Compound & Space group & Case & Theory & Remark & Result \\
\hline
rutile germanium dioxide & P42/mnm, #136 & iridium atom occupying a germanium lattice site, in its lowest form at each charge & DFT-r2SCAN & the supercell may bias an open shell's anisotropy; not checked against measurements & strain derivative of the defect formation energy, dE_f/dε, for biaxial tension in the (001) plane, q = +1, EF at the VBM -36 meV/%; linear coefficient of E_f(ε) for uniaxial stress in the [100] direction, ε > 0 in tension, charge state +1, εF at the VBM -9 meV/% \\
HfSiO4 & I41/amd & P on Si's site next to Ti on Hf's site, in its lowest form at each charge & DD-r2SCAN & the supercell may bias an open shell's anisotropy; not checked against measurements & biaxial strain coefficient of the formation energy, (001) plane, tensile strain positive, charge state q = 0 91 meV/%; strain sensitivity of the defect formation energy under [100] uniaxial tensile stress, signed minimum over orientations (q = 0) 26 meV/%; dE_f/dε for uniaxial stress ∥ [100] (ε > 0 in tension, q = 0, max. over orientations) 60 meV/% \\
m-zirconia & - & chlorine atom occupying an oxygen lattice site complexed with a tantalum atom occupying a zirconium lattice site, in its lowest form at each charge & DFT-r2SCAN & the supercell may bias an open shell's anisotropy; not checked against measurements & biaxial strain coefficient of the formation energy, (001) plane, tensile strain positive, charge state q = 0 -193 meV/%; strain derivative of the defect formation energy under uniaxial tension along [100], charge state 0 -17 meV/% \\
monoclinic hafnium oxide & P21/c, #14 & niobium atom occupying a hafnium lattice site complexed with an yttrium atom occupying a hafnium lattice site, in its lowest form at each charge & DFT-r2SCAN & the supercell may bias an open shell's anisotropy; not checked against measurements & strain derivative of the defect formation energy, dE_f/dε, for biaxial tension in the (001) plane, q = -1, EF at the VBM -130 meV/%; linear coefficient of E_f(ε) for uniaxial stress in the [100] direction, ε > 0 in tension, charge state -1, εF at the VBM -77 meV/% \\
HfZrO4 (HZO) & Pc, #7 & lanthanum atom occupying a zirconium lattice site complexed with a strontium atom occupying a hafnium lattice site, an ordered alloy, in its lowest form at each charge & DD-r2SCAN & the supercell may bias an open shell's anisotropy; not checked against measurements & biaxial strain coefficient of the formation energy, (001) plane, tensile strain positive, charge state q = 0 -483 meV/%; strain derivative of the defect formation energy under uniaxial tension along [100], charge state 0 -62 meV/% \\
α-quartz silica & - & hafnium atom occupying a silicon lattice site complexed with a magnesium atom occupying a silicon lattice site, in its lowest form at each charge & DFT-HSE06 & the supercell may bias an open shell's anisotropy; depends on the cell's size; not checked against measurements & strain derivative of the defect formation energy, dE_f/dε, for biaxial tension in the (001) plane, q = -1, EF at the VBM -174 meV/%; strain derivative of the defect formation energy for uniaxial stress along [100] (tensile strain positive), charge state -1, EF at the VBM, minimum over defect orientations -124 meV/%; maximum strain derivative of the defect formation energy over orientations, uniaxial tension along [100], charge state -1, Fermi level at the VBM -57 meV/% \\
Si2N2O & Cmc21 & Al on Si's site next to Al on Si's site, in its lowest form at each charge & HSEsol & the supercell may bias an open shell's anisotropy; not checked against measurements & strain derivative of the defect formation energy, dE_f/dε, for biaxial tension in the (001) plane, q = +1, EF at the VBM -122 meV/%; linear coefficient of E_f(ε) for uniaxial stress in the [100] direction, ε > 0 in tension, charge state +1, εF at the VBM -68 meV/% \\
monoclinic gallium oxide & - & lithium atom occupying a gallium lattice site complexed with a silicon atom occupying a gallium lattice site, in its lowest form at each charge & DD-r2SCAN & the supercell may bias an open shell's anisotropy; not checked against measurements & strain derivative of the defect formation energy, dE_f/dε, for biaxial tension in the (001) plane, q = +1, EF at the VBM 4 meV/%; linear coefficient of E_f(ε) for uniaxial stress in the [100] direction, ε > 0 in tension, charge state +1, εF at the VBM -19 meV/% \\